Simulation summary

r²SCAN+rVV10 gives Cs3InAs2 (P21/c) a bulk modulus of 15 GPa.
r²SCANh predicts that In2AlN3 (Cc) has a theoretical band gap of 1.7 eV.
DFT-r2SCAN gives Ba3Al6Ge2O16 (P1, triclinic) a formation energy of -3.0 eV per atom.
r²SCAN+rVV10 predicts that MgAl2SiP4 (I-42m, tetragonal) has a formation energy of -0.6 eV per atom.
DFT-r2SCAN gives the (112) surface plane of MnFeCo4GaSi (P4/mmm, tetragonal) a surface energy of 2.3 J/m².
DFT-r2SCAN gives Ca2MgN (R-3m) a volume of 24 Å³ per atom.
r²SCAN with the gap of HSE06, with independent particles gives Bi2MgTiO6 (R3, rhombohedral) (gap: HSE06, wavelength: 532, pitch: 239, height: 266) a film's refractive index n at 532 nm of 2.43 and a film's extinction coefficient k at 532 nm of 0.00.
r²SCAN+rVV10 predicts that NdIrTe (F-43m, cubic) has a density of 10.52 g/cm³ and an energy above competing phases of 285 meV/atom.
DFT-HSE06 predicts that Li3Ti4Pt4In3Sn (R3m, rhombohedral) has a theoretical least direct gap of 1.47 eV.
DFT-HSE06 gives wolframite-type GaNbO4 a net magnetic moment of 0.0 μB per atom.
DFT-HSE06 gives NaCa3Mg8P7S (P3m1) a volume of 22 Å³ per atom.
DFT-r2SCAN predicts that NiIr3 (Pm-3m, cubic) has a shear modulus of 162 GPa and a Young's modulus of 416 GPa.
r²SCANh predicts that CdGaSb3 (Pna21) has a formation energy of -0.1 eV per atom.
DFT-HSE06 gives Co3AlO6 (R3, rhombohedral) (temperature: 300) a lattice thermal conductivity along c at 300 K by the Boltzmann equation in HSE06 of 74.29 W/(m K).
DFT-r2SCAN predicts that the (10-12) surface plane of ordered Sr0.5Ca0.5Ga2 (P6/mmm, hexagonal) has a surface energy of 0.9 J/m².
r²SCAN+U predicts that VO2F (Cmc21, orthorhombic) (remark: without LO-TO splitting) has a highest zone-center phonon frequency of 1115 cm⁻¹.
DFT-r2SCAN predicts that the (3-2-12) surface plane of Cs2PbGe (R3, rhombohedral) (remark: may be polar) has a surface energy of 0.2 J/m².
r²SCAN+U predicts that CaFeF5 (C2/c, monoclinic) has a formation energy of -3.3 eV per atom.
r²SCAN with the coupling to phonons predicts that La5Pd4S (Immm, orthorhombic) (spin-orbit: if heavy) has a Sommerfeld coefficient γ in r2SCAN, with any correction for spin-orbit coupling of 33.69 mJ/(mol K²).
DFT-HSE06 gives layered LiNbO2 a theoretical least direct gap of 2.44 eV, a theoretical band gap with spin-orbit coupling of 2.38 eV, a density of 5.81 g/cm³ and an energy above competing phases of -118 meV/atom.
TASK predicts that MoS4 (P2/m, monoclinic) has a theoretical excess of the least direct gap over the band gap in TASK of 0.24 eV.
Boltzmann equation in the hybrid HSE06 predicts that HgW6O18 (P6) (temperature: 300) has a mean lattice thermal conductivity at 300 K by the Boltzmann equation in HSE06 of 5.00 W/(m K), a lattice thermal conductivity in its worst direction at 300 K by the Boltzmann equation in HSE06 of 3.13 W/(m K), a ratio of the best direction's lattice thermal conductivity to the worst's at 300 K by the Boltzmann equation in HSE06 of 2.79, a mean width of the phonons, as a share of their frequency, at 300 K by the Boltzmann equation in HSE06 of 1.66 % and a share of the lattice thermal conductivity that is tunnelling between modes at 300 K by the Boltzmann equation in HSE06 of 9.68 %.
DFT-r2SCAN predicts that Gd3ScO6 (P21/c, monoclinic) has a volume of 14 Å³ per atom.
Boltzmann equation in the hybrid HSE06 predicts that GaSbO4 (Cmmm) (temperature: 300) has a mean lattice thermal conductivity at 300 K by the Boltzmann equation in HSE06 of 33.28 W/(m K), a lattice thermal conductivity in HSE06 at 300 K in the worst direction of 17.9 W/(m K), a ratio of the best direction's lattice thermal conductivity to the worst's at 300 K by the Boltzmann equation in HSE06 of 2.50, a mean width of the phonons, as a share of their frequency, at 300 K by the Boltzmann equation in HSE06 of 0.94 % and a share of the lattice thermal conductivity that is tunnelling between modes at 300 K by the Boltzmann equation in HSE06 of 0.78 %.